DFT results

clean (110) facet of W, reaction MoO2Br2 → MoO2Br* + Br*, cell footprint 1.13 nm² by r2SCAN+rVV10 (remark: the saddle may be that of another motion) -> Mo-Br distance at the transition state (a bond that the reaction breaks) 4.13 Å, lower bound on the transition state's imaginary frequency 57 cm-1, zero-point correction to the transition-state energy (relative to the separated reactants) 0.01 eV